Crystal	Space group	Functional	Result
Ca3Pt2Ga3	Cmcm	r2SCAN	formation enthalpy -0.87 eV per atom
Li₂YInBr₆	R3	r2SCAN+rVV10	mean atoms-in-molecules (AIM) charge on Li 0.92 e; mean atoms-in-molecules (AIM) charge on Y 2.09 e; mean atoms-in-molecules (AIM) charge on In 0.76 e; mean atoms-in-molecules (AIM) charge on Br -0.78 e
Y₃Sc₅	Pmm2	r2SCAN	density of states at the Fermi level 0.93 per eV per atom
YIr6Ge4	P-6m2	r2SCAN	mean atoms-in-molecules (AIM) charge on Y 1.85 e; mean atoms-in-molecules (AIM) charge on Ir -0.64 e; mean atoms-in-molecules (AIM) charge on Ge 0.50 e
FrReO₄	I4₁/a	r2SCAN	energy separation between the two highest valence bands 0.00 eV
YPt₂	Fd3̄m	r2SCAN	ω_p 3.74 eV; Fermi-surface rms average of v_F 4.74 ×10⁵ m/s; ρ_0λ product 17.8 ×10⁻¹⁶ Ω m²
MgMn₃O(PO₄)₃	P2₁/m	r2SCAN+U	formation enthalpy -2.42 eV per atom
RbBa₂PaO₅	Immm	r2SCAN	formation enthalpy -3.14 eV per atom